Calculated properties

| Compound | Space group | Case | Method | Remark | Result |
|---|---|---|---|---|---|
| C1 N1 Rb1 | R3m | - | LDA | - | hole mass (harmonic mean over directions) 2.333 m_e |
| bismuth sodium titanate | R3 | +1.2% biaxial strain in the (0001) plane | mBJ | - | hole mass (harmonic mean over directions) 2.857 m_e |
| As1 F3 Ge3 O4 | R3 | at 8 GPa | r²SCAN | - | hole mass (harmonic mean over directions) 2.679 m_e |
| lithium persulfide | I4/mmm | - | LDA | - | hole mass (harmonic mean over directions) 0.775 m_e |
| SiSn | I-4 | - | GGA-PBEsol | - | hole mass (harmonic mean over directions) 0.105 m_e; shear modulus (Hill average) 38.23 GPa; Young's modulus (Hill average) 95.33 GPa; elastic constant C11 106.3 GPa; elastic constant C12 37.53 GPa |
| As2 S2 Te1 | R3m | - | r2SCAN+D3(BJ) | - | hole mass (harmonic mean over directions) 0.412 m_e |
| PbAg2GeO4 | I222 | - | vdW-DF-C09 | - | hole mass (harmonic mean over directions) 0.861 m_e |
| Cr2 K1 O8 Rb1 Sr1 | R3m | +3% biaxial strain in the (0001) plane | HSE | doubtful | hole mass (harmonic mean over directions) 3.343 m_e |
| Ge2 Pt3 Si1 Ti3 | Imm2 | - | HLE17 | - | hole mass (harmonic mean over directions) 0.803 m_e |
| Al2 Cl2 S1 Se1 | Pm | -1.2% uniaxial strain along [010] | r2SCAN+D4 | - | hole mass (harmonic mean over directions) 0.795 m_e; median energy of the optical transitions 8.106 eV |
| Na1 P1 Rb2 | P6₃/mmc | - | LDA | doubtful | hole mass (harmonic mean over directions) 1.043 m_e |
| Al2 As3 B4 N3 | Amm2 | - | r²SCAN | - | hole mass (harmonic mean over directions) 0.417 m_e |
| Ga2 Mg3 O6 | R3m | - | optPBE-vdW | - | hole mass (harmonic mean over directions) 2.671 m_e |
| Al3 N1 O7 | R3m | - | GGA-PBEsol | doubtful | hole mass (harmonic mean over directions) 3.264 m_e |
| C₁₈H₁₄O₂Se₂ | P1̄ | - | rVV10 | doubtful | hole mass (harmonic mean over directions) 1.448 m_e |
| ordered In₀.₄Ga₀.₆P₀.₈As₀.₂ | Cm | - | r²SCAN | - | hole mass (harmonic mean over directions) 0.200 m_e |